Computed values

| formula | space group | system | theory | remark | result |
|---|---|---|---|---|---|
| triclinic Bi4V2O11 | P-1, no. 2 | vanadium-on-Bi antisite, Wyckoff 2i, at 0.26 0.09 0.35 in direct coordinates | r2SCAN with HSE06 band edges | further charges may be stable | emission linewidth at 300 K for hole capture by the +1 charge state 0.57 eV |
| two-layer pseudowollastonite (CaSiO3) | - | interstitial O | r2SCAN with HSE06 band edges | - | full width at half maximum of the emission band at 300 K for electron capture at charge +1 0.87 eV |
| wolframite-type ScNbO4 | P2/c, no. 13 | Nb-on-Sc antisite | r2SCAN with HSE06 band edges | - | emission linewidth at 300 K for hole capture by the +1 charge state 0.60 eV |
| orthorhombic NaAlSiO4 | Pca2_1, no. 29 | substitutional vanadium on the Al site, Wyckoff position 4a (0.22, 0.55, -0.0) | r2SCAN with HSE06 band edges | - | emission linewidth at 300 K for hole capture by the 0 charge state 0.86 eV |
| double perovskite Sr2InTaO6 | - | substitutional Ni on the Ta site | r2SCAN with HSE06 band edges | further charges may be stable | full width at half maximum of the emission band at 300 K for electron capture at charge -1 0.62 eV |
| orthorhombic Y3AlO6 | Cmc2_1, no. 36 | interstitial Al | r2SCAN with HSE06 band edges | further charges may be stable | emission linewidth at 300 K for hole capture by the +1 charge state 0.75 eV |
| tetragonal Sr2GaTaO6 | I4/m, no. 87 | substitutional W on the Ta site | r2SCAN with HSE06 band edges | further charges may be stable | emission linewidth at 300 K for hole capture by the 0 charge state 0.70 eV |
| monoclinic RbTaO3 | C2/m | W on Ta's site, site 4i at 0.26 0 0.7 | r2SCAN with HSE06 band edges | - | emission linewidth at 300 K for hole capture by the 0 charge state 0.71 eV |
| BiNbO4 | P-1 | interstitial Nb | r2SCAN with HSE06 band edges | further charges may be stable | emission linewidth at 300 K for hole capture by the +4 charge state 0.58 eV |
| cubic Ba2TiSnO6 | Fm-3m, no. 225 | substitutional Fe on the Sn site | r2SCAN with HSE06 band edges | further charges may be stable | full width at half maximum of the emission band at 300 K for electron capture at charge 0 0.74 eV |
| kermesite (Sb2OS2) | - | substitutional Sn on the Sb site, Wyckoff 2i, at 0.33 0.85 0.59 in direct coordinates | r2SCAN+rVV10 with HSE06 band edges | further charges may be stable | full width at half maximum of the emission band at 300 K for electron capture at charge 0 0.43 eV |
| YB3O6 | Ibam | V on Y's site | r2SCAN with HSE06 band edges | - | emission linewidth at 300 K for hole capture by the -1 charge state 0.76 eV |
| rutile (TiO2) | - | substitutional Re on the Ti site | r2SCAN with HSE06 band edges | - | emission linewidth at 300 K for hole capture by the +2 charge state 0.63 eV |
| thoreaulite (SnTa2O6) | - | substitutional W on the Ta site | r2SCAN with HSE06 band edges | - | emission linewidth at 300 K for hole capture by the 0 charge state 0.64 eV |
| ilmenite-type ZnGeO3 | R-3, no. 148 | vacant Zn site | r2SCAN with HSE06 band edges | further charges may be stable | full width at half maximum of the emission band at 300 K for electron capture at charge -1 0.69 eV |
| GeTa2O6 | Cc | W on Ta's site, site 4a at 0.33 0.25 0.03 | r2SCAN with HSE06 band edges | - | emission linewidth at 300 K for hole capture by the 0 charge state 0.64 eV |